AuCuSn2 (space group P3m1), -1.2% biaxial strain in the (0001) plane by r2SCAN -> ε⊥ (normal to the (0001) plane) 0.802 %
NiAs-type nickel(II) telluride, +0.5% biaxial strain in the (0001) plane by PBEsol -> ε⊥ (normal to the (0001) plane) -0.452 %
HfSnS2Se2 (space group P3m1), +1% biaxial strain in the (0001) plane by rev-vdW-DF2 -> ε⊥ (normal to the (0001) plane) -0.617 %
ordered WSe1.25Te0.75 (space group P3m1), -1.2% biaxial strain in the (0001) plane by PBE+D3(BJ) -> ε⊥ (normal to the (0001) plane) 0.499 %
ordered Ge0.125Si0.875 (space group R3m), -4.5% biaxial strain in the (0001) plane by LDA -> ε⊥ (normal to the (0001) plane) 2.369 %
ordered AlP0.5As0.5 (space group P3m1), +0.75% biaxial strain in the (0001) plane by r2SCAN -> ε⊥ (normal to the (0001) plane) -0.366 %
ordered In0.25Ga0.75Te (space group P3m1), +2% biaxial strain in the (0001) plane by PBE+D3(BJ) -> ε⊥ (normal to the (0001) plane) -1.194 %
1T-chromium diselenide, +1.5% biaxial strain in the (0001) plane by rev-vdW-DF2 -> ε⊥ (normal to the (0001) plane) -1.235 %
ordered Ge1.5Si1.5N4 (space group P-6), -1.6% biaxial strain in the (0001) plane by PBEsol -> ε⊥ (normal to the (0001) plane) 0.735 %
gallium nitride, +1% biaxial strain in the (0001) plane by PBE -> ε⊥ (normal to the (0001) plane) -0.446 %
Cd2MgSeTe2 (space group P3m1), -1% biaxial strain in the (0001) plane by PBE -> ε⊥ (normal to the (0001) plane) 0.798 %
PbSi2CGe2 (space group P3m1), -1.6% biaxial strain in the (0001) plane by rVV10 -> ε⊥ (normal to the (0001) plane) 0.948 %